Simulation summary

amorphous Zn76Al12In12 oxide by r2SCAN with HSE06's shift (remark: a learned potential made the glass) → real part of the refractive index at 633 nm 2.006
amorphous Sn62Ga28Al10 oxide by r2SCAN with HSE06's shift (remark: a learned potential made the glass) → calculated Tauc optical gap 2.47 eV, real part of the refractive index at 633 nm 2.011